1. rutile tin(IV) oxide, In_Sn-In_Sn pair, charge +1, spin 3/2, about C1 symmetry, nucleus: Sn with 6 O at 2.01 to 2.17 Å, 3.79 Å from the atom with the most spin: PBEsol on HSE06 geometries (remark: a lower, rearranged state exists; a state with opposed spins is lower; the ground state is unsure; not a gapped ground state in this method; the isotropic part lacks core polarization) isotropic ¹¹⁹Sn hyperfine coupling constant A_iso 52.5 MHz, ¹¹⁹Sn dipolar hyperfine coupling T (A∥ = a_iso + 2T) 1.16 MHz